Computed values

1. NiU2O6 (space group P321): r2SCAN+U distance to the next valence band of its spin 0.00 eV, distance to the valence top of the other spin 0.10 eV
2. MgMn₂O₄ (space group Cm): r2SCAN+U distance to the next valence band of its spin 0.14 eV
3. Na₂BaRuF₈ (space group P2/m): r²SCAN distance to the next valence band of its spin 0.71 eV
4. K₃CeU₂O₉ (space group P3m1): r2SCAN+U distance to the next valence band of its spin 1.10 eV, distance to the valence top of the other spin 1.05 eV
5. CsLiMnS2 (space group I-4m2): r²SCAN distance to the next valence band of its spin 0.55 eV
6. Ba₂Tb₂Mn₄O₁₁ (space group Ibam): r2SCAN+U distance to the next valence band of its spin 0.00 eV
7. KSrVF₆ (space group P3̄1c): r2SCAN+U distance to the next valence band of its spin 0.00 eV
8. Mn₂HfWO₈ (space group Cmmm): r2SCAN+U distance to the next valence band of its spin 0.46 eV
9. denningite-type MnTe₂O₅: r2SCAN+U distance to the next valence band of its spin 0.00 eV
10. LiMnVF6 (space group P321): r2SCAN+U distance to the next valence band of its spin 0.00 eV, distance to the valence top of the other spin 0.42 eV
11. CsAgMnSe₂ (space group I4̄m2): r2SCAN+rVV10 distance to the next valence band of its spin 0.00 eV
12. SrCrIrO₆ (space group P312): r²SCAN distance to the next valence band of its spin 0.00 eV
13. C₇H₆MnN₄O₂ (space group P2₁/c): r2SCAN+rVV10 distance to the next valence band of its spin 0.00 eV
14. SrCo(CO3)2 (space group P-1): r2SCAN+U distance to the next valence band of its spin 0.17 eV
15. Na₄U₃TiN₈ (space group C2): r²SCAN distance to the next valence band of its spin 0.00 eV
16. C₈H₉F₈N₄NiSb (space group P4/nmm): r2SCAN+rVV10 distance to the next valence band of its spin 0.00 eV
17. Na3Fe(PO4)2 (space group C2/c): r2SCAN+U distance to the next valence band of its spin 0.00 eV
18. Cu₂ReCl₆ (space group R3̄): r2SCAN+rVV10 distance to the next valence band of its spin 0.00 eV
19. Na₂YNpTe₄ (space group P2/m): r2SCAN+rVV10 distance to the next valence band of its spin 0.11 eV
20. SrMoSiO₅ (space group C2/c): r2SCAN+U distance to the next valence band of its spin 0.00 eV
21. KLaPuCl₆ (space group P3̄1c): r2SCAN+rVV10 distance to the next valence band of its spin 0.00 eV
22. Ac3NpO6Cl3 (space group P63/m): r²SCAN distance to the next valence band of its spin 0.74 eV
23. NdGdCu₂O₂S₂ (space group P4mm): r²SCAN distance to the next valence band of its spin 0.00 eV
24. CsAgOsCl₆ (space group C2): r2SCAN+rVV10 distance to the next valence band of its spin 0.02 eV
25. CsMnH3 (space group P63/mmc): r²SCAN distance to the next valence band of its spin 0.00 eV
26. SrLa₂Fe₂O₇ (space group I4mm): r2SCAN+U distance to the next valence band of its spin 0.01 eV
27. LiLuCu₂F₈ (space group I422): r²SCAN distance to the next valence band of its spin 0.00 eV
28. Tl₂MnPdBr₆ (space group C2/m): r2SCAN+U+rVV10 distance to the next valence band of its spin 0.11 eV
29. La₆CrGe₂S₁₄ (space group P1): r²SCAN distance to the next valence band of its spin 1.11 eV
30. Rb3Mn2Cl2F5 (space group I4/mmm): r2SCAN+U distance to the next valence band of its spin 0.00 eV
31. Zn₂PaBr₈ (space group C2/m): r2SCAN+rVV10 distance to the next valence band of its spin 2.14 eV, distance to the valence top of the other spin 2.15 eV
32. K2NaSnF8 (space group P2/m): r²SCAN distance to the next valence band of its spin 0.13 eV, distance to the valence top of the other spin 0.27 eV